Calculated properties

vdW-DF-cx run on TaV3Si3Ge (Pm, #6) (remark: doubtful: the cells may differ in a second way, such as a distortion that only some of them made, so their differences needn't come from the stated change) finished: formation energy = -0.29 eV atom⁻¹
revPBE run on Sn3S2Se (P-3m1) finished: computed VBM–CBM gap = 0.00 eV
PBE run on ordered Si0.5Ge0.5 (P63mc, #186), started as P63mc finished: K0 = 75 GPa
PBE0@PBE run on Bi2Sb4SeTe8 (Cm, #8) finished: computed lowest direct band-gap energy E_dir = 0.995 eV
PET-OMat-S (machine-learned potential) run on GaAlB2N4 (Pm) finished: formation energy = -0.72 eV atom⁻¹
PBE run on WMo2N3 (C2/m), +2.25% shear strain between [001] and [010] finished: density of states N(E) averaged over approximately EF ± 0.4 eV = 0.470 states/eV per atom, strain energy = 3.682 meV per atom, shear component of the stress tensor = 5.167 GPa
PBEsol run on SrAl2HfO6 (Imm2, #44) (remark: doubtful) finished: reciprocal of the direction-averaged inverse hole effective mass = 1.237 m_0
PBE run on PbSnTe2 (R-3m) finished: mass per unit volume = 7.088 g/cm3, average nearest-neighbor distance = 3.224 Å, cell length a = 4.580 Å, lattice parameter c = 22.48 Å, average nearest-neighbor distance at the 6-coordinate Te site = 3.241 Å